Simulation summary

Crystal, Symmetry, Case, Method, Remark, Result
otherwise bare InP(110), -, "reaction AsH3(g) + Cl* → AsH2* + HCl(g) (exchange with a surface group; the molecule's H atom bonds to the surface group's Cl atom, and the rest of the molecule stays on the surface) at a surface In atom, a neighbouring P bears H, 1.47 nm² cell", ωB97M-V//r2SCAN+rVV10, not checked against measurements; the barrier may be largely the molecule's release from another site; the saddle may be that of another motion, "activation barrier relative to the adsorbed state 1.28 eV; ETS − E(separated reactants) 0.39 eV; reverse barrier height with respect to the products in their adsorbed state 0.02 eV; Ea,overall incl. desorption (largest energy increase from any state to a later one) 1.71 eV"
(2×1) Ge(100) with one fluorine atom chemisorbed on each atom of the surface dimers, -, "etch step (*Ge)2(*GeF)GeF + H2O(g) + H2O(g) → (*Ge)2(*GeF)Ge(OH) + HF(g) + H2O(g) (H2O replacing F, with a second H2O as the proton's relay), 1.28 nm² cell", transition-state theory on rev-vdW-DF2//r2SCAN+rVV10, r2SCAN+rVV10 missed its lab check on barriers; the products lie above the transition state, log10 of the rate constant in s⁻¹ for reaction from the adsorbed state at 25 °C 9.1; log10 of the rate constant in s⁻¹ for reaction from the adsorbed state at 250 °C 10.3; log10 of the rate constant in s⁻¹ for reaction from the adsorbed state at 600 °C 10.8
H:Si(001)-2×1, -, "band of the bend of GeH bonded to Ge and two Si (4 modes per cell) at the reacting site after the step H* + H* → H2(g) (with one atom from each of two neighbouring top atoms that aren't dimerised (GeH-H and GeH-H); each site atom also has an outer H), 2.4 nm² cell", r2SCAN+rVV10, not checked against measurements; the product may have lower forms, absolute IR intensity A per cell (E-field perpendicular to the surface) 0.2 km/mol
gas-phase reaction MoH2Cp2 + Si(NH2)4 → MoH(NHSi(NH2)3)Cp2 + H2, -, second reactant: a molecular model of an amino group; surface modeled: silicon nitride, PBE0-D3(BJ)//ωB97X-D3(BJ), not checked against measurements, molar reaction enthalpy ΔrH at T = 298 K 60.4 kJ mol⁻¹
luzonite-type Ga0.75Al0.25As, -, "interstitial Ta atom (Ta_i), an ordered alloy", DD-RSH-CAM, a lower state may be missing; this method missed its lab check on levels, zero-phonon line for hole capture in charge state +1 0.95 eV; Franck–Condon relaxation energy on hole trapping by the +1 charge state 0.15 eV; average vibrational quantum for hole capture by a center of charge +1 24 meV; lower-bound estimate of the Huang–Rhys parameter S for hole trapping in charge state +1 6.4; classical hole capture barrier (q = +1) 1.05 eV; photoluminescence peak energy for radiative recombination of a valence-band hole with the defect in charge state +1 0.80 eV
amorphous In-Ga-Zn oxide (In:Ga:Zn = 3:2:1), -, "O atom (bonded to 2 Ga and 1 Zn at 1.85 to 2.07 Å), defect-free, quenched sample 5", r2SCAN with semicore states, such values missed their lab check; a learned potential made the glass, electric quadrupole coupling constant C_Q of the O-17 nucleus 5.71 MHz
short-circuited Cr(001)/PbZr0.5Ti0.5O3(001)/Cr(001) capacitor with a tetragonal P4mm film, -, "16 cation planes thick, ending in (Zr,Ti)O2 below and PbO above, ordered alloy, bcc Cr strained to fit the film, abrupt single-domain model, polarized away from the top interface", RPBE on r2SCAN+rVV10 geometries, "the same calculation in HSE06 missed its lab check; sensitive to spin; carriers spilled into the film in r2SCAN+rVV10, so barriers and fields reflect a pinned band edge, not the interface; electrons in the film probably pin an interface's barrier", Schottky barrier for electrons ΦBn (P away from the contact) 0.15 eV; n-type SBH (polarization into the interface) -0.09 eV; p-type Schottky barrier with polarisation pointing away from the interface 2.34 eV; depth of the valence-band maximum below the electrode Fermi level (P toward the interface) 2.58 eV
pristine m-WO3(001), -, "ordered monolayer of the phosphonic acid C7H9O3P (R-PO(OH)2 → RPO3H* + H*, R = benzyl, H* on a surface anion), 1.84 molecules per nm², 1 per cell", rev-vdW-DF2, "this kind of calculation missed its lab check; such tilts were far too large; protons moved, so the layer isn't quite the equation's product", inclination of the molecular tails to the surface normal 87 °
cleavage of the Sn–O bond of the tin silicate cluster model SnF3-OSi(OH)3 by HF2⁻ in water, -, "3 further explicit waters, etchant at 1 mol/L, a path on which the metal first binds the new group", r2SCAN-D4/SMD//B3LYP-D4, "this method missed its lab check; includes the metal's uptake of water; the metal may hold too few waters; forms with a further bridge, which can be much lower, were left out", "relative Gibbs energy of IM3 (bond unbroken, new non-aqua ligand on the metal center, separated reactants = 0, 25 °C) -176.1 kJ mol⁻¹; Gibbs free energy of the fourth transition state (Sn-O bond cleavage) relative to the separated reactants at 25 °C -122.0 kJ mol⁻¹; G_rel of the product complex (25 °C, reference: infinitely separated reactants) -182.1 kJ mol⁻¹"
a-Ga2O3, -, "Ga atom (bonded to 6 O; 3.90 Å from the defect) at interstitial H (charge -1; as H on metal; nearest metals Ga at 1.5 Å, Ga at 2.6 Å, Ga at 2.6 Å, Ga at 2.7 Å and Ga at 3.4 Å)", LAK on r2SCAN geometries, such values missed their lab check; a learned potential made the glass; usually not the lowest form at this charge, C_Q (e²qQ/h) of ⁷¹Ga 9.2 MHz
MoO2(CH3C(O)CHC(CH2)O)(acac) adsorbed on Mo(111), -, acac: acetylacetonate, rev-vdW-DF2, -, C–H bond length in the adsorbate 1.16 Å
the aqueous cleavage of the Si-N bond of Si(OH)2F-NHSiH3 (a cluster model of silicon nitride) by HO2⁻ (keeping its O-O bond), -, "3 further explicit waters, etchant at 1 mol/L, associative path", ωB97M-V/SMD//B3LYP-D4, this method missed its lab check; ωB97M-V's Si-N barriers are far below those from measured etch rates, electronic part (gas phase) of the Gibbs activation barrier at 25 °C 49.2 kJ mol⁻¹; implicit-solvent correction to the activation free energy at 25 °C -10.5 kJ mol⁻¹; zero-point energy contribution to the Gibbs free energy of activation at 25 °C -2.7 kJ mol⁻¹; thermal enthalpy term in the activation free energy at 25 °C -2.7 kJ mol⁻¹; −TΔ‡S (25 °C) 4.5 kJ mol⁻¹
rutile tin dioxide, -, "Rh-on-Sn substitution (Rh_Sn), in its lowest form at each charge", HSE, not checked against measurements, "charge-state +1 relaxation volume, Fermi level pinned to the valence band edge -6.0 Å3; charge-state +1 relaxation volume, Fermi level pinned to the conduction band edge 2.9 Å3"
"RhCl(CO) + HF → RhHClF(CO) (gas phase, oxidative addition)", -, -, ωB97X-D3(BJ), -, "q(Rh) (Hirshfeld, reactant 1) 0.40 e; length of the fluorine–hydrogen bond that reacts in the second reactant 0.93 Å; Mayer bond order of the reacting F-H bond in the second reactant 0.97; Hirshfeld charge at the F center of the second reactant -0.22 e"
Ta (tantalum), "Im-3m, #229", interstitial Cr atom (Cr_i), r²SCAN, not checked against measurements, heat of solution of Cr from bulk chromium 3.75 eV
"thermal ALD of HfSi on Si-terminated HfSi(210) (axes b < c < a) from Hf(CH3)2Cp2, then SiH3N(CH3)2", -, "doses: 10 Pa for 2 s then 100 Pa for 10 s, with 5 s purges", a mean-field microkinetic model on r2SCAN+rVV10//rev-vdW-DF2 (worse than guessing on published processes), "this model missed its lab check; the model has no sink for the precursor's carbon, so any that stays limits growth; no growth of HfSi, with solid Si3N4 favoured; that may be false, as this functional puts deposition too far uphill", net areal density of Hf atoms added per cycle at 100 °C 0.00 atoms/nm²; net areal density of Si atoms added per cycle at 100 °C 0.00 atoms/nm²
antipolar orthorhombic ZrO2 (space group Pbca) in which aluminum substitutes for 3.12% of the cations and hydrogen for 1.56% of the anions, -, "stress-free, one quasi-random Zr31AlO63H cell", GGA-PBEsol, not checked against measurements, calculated Eg (counting any defect levels) 3.70 eV
"reaction of 1,3-cyclohexadiene (chd*) to cyclo[CH2CHCHCHCHCH]* + H* on Cl-covered Ru(0001) with 5.9 Cl per nm²", -, "1.02 nm² cell, chd: 1,3-cyclohexadiene", harmonic transition-state theory on rev-vdW-DF2, this method missed its lab check on clean surfaces' barriers, "200 °C forward rate constant, log10(k/s⁻¹) 12.2; 300 °C forward rate constant, log10(k/s⁻¹) 12.3; 400 °C forward rate constant, log10(k/s⁻¹) 12.5; base-10 logarithm of the per-site reverse rate constant in s⁻¹ at 300 °C and unit coverages 8.2"
•C≡Si_3 centre near the polar-face 4H-SiC/SiO2 interface, -, "0.8 Å into the 4H-SiC from interface 2, the C face, (000-1), of 4H-SiC against SiO2, total charge 0, reaction: C-H + H2O → C-OH + H2", r²SCAN, "one path at one site in one model; a lower spin state wasn't relaxed; only H's modes are counted, with one too many at the saddle; not checked against measurements", "zero-point energy correction to the forward activation energy, with hydrogen -0.106 eV; ZPE correction to Ea,fwd with D in place of H -0.075 eV; change in reverse barrier height due to zero-point energy, H case 0.169 eV; zero-point correction to the reverse barrier with deuterium 0.119 eV; reaction ZPE change, products minus reactants, with ¹H -0.275 eV; change in reaction energy due to zero-point energy, deuterated -0.195 eV"
monoclinic zirconia, -, "pair made of an Al-on-Zr substitution and a C-on-O substitution (Al_Zr–C_O), charge +2, spin 1/2, on the O site with 3 Zr at a mean 2.09 Å, about C1 symmetry, nucleus: Al with 4 O at 1.81 to 1.94 Å and 1 C at 1.94 Å, part of the defect, 1.94 Å from the atom with the most spin", DD-PBE0 on HSE06 geometries, -, e²qQ/h of ²⁷Al -8.21 MHz; net unpaired spin inside the atomic Voronoi polyhedron 0.034 electrons
amorphous SiO2 with 4.1 OH per nm², -, "band of the umbrella of CH3 bonded to C (mixed with the wag of CH2 bonded to C and O; 2 modes per cell) at the reacting site after the step O-H* + SiMe3(OEt) → O-SiMe2(OEt)* + CH4, 1.5 nm² cell", rev-vdW-DF2, "such values missed their lab check in r2SCAN+rVV10; one small patch, and a learned potential made the glass; the product may have lower forms", intensity-weighted mean harmonic frequency 1364 cm⁻¹
wurtzite ZnO with Na on 8.33% of the cation sites and Sc on 8.33% of the cation sites, -, "stress-free, one quasi-random Zn40Na4Sc4O48 cell, lowest unconstrained path found for polarization reversal in 48 formula units", r2SCAN+rVV10, not checked against measurements; its saddle is one of uniform reversal, ferroelectric switching barrier 45.7 meV per formula unit
H interstitial in amorphous In-W-O (In:W = 14:1), -, mean over samples, HISS + transition-state theory with r2SCAN prefactors, "a learned potential made the glass; the activation energy is too high, to judge by measurements on In-Ga-Zn oxides", "activation energy for defect diffusion (charge +1, 100–400 °C) 1.35 eV"
amorphous InGaZnO_x (In/Ga/Zn molar ratio 3/1/2), -, "O atom (bonded to 2 In and 2 Zn; 3.68 Å from the defect) at interstitial H (charge -1; as a hydroxyl; nearest metals Ga at 2.3 Å, Zn at 2.5 Å, In at 2.6 Å, In at 2.8 Å and Zn at 2.8 Å)", HSE06 on r2SCAN geometries, "such values missed their lab check; a learned potential made the glass; it may ionize in a larger cell; metals trap two of the electrons, and in HSE06 such forms are almost never as stable as charge +1", electric quadrupole coupling constant C_Q of the O-17 nucleus 2.38 MHz